DFT results

According to optB88-vdW, SnInCu (space group P4mm) has a N(E) within ~0.2 eV of EF of 0.445 states/eV per atom.

At the PBEsol+DMFT level, AgNi4La (space group F-43m) shows a largest long-lived d-shell local moment in the paramagnetic state of 0.214 μB, a largest instantaneous d-shell magnetic moment of 1.020 μB and a quasiparticle mass renormalization of 1.878.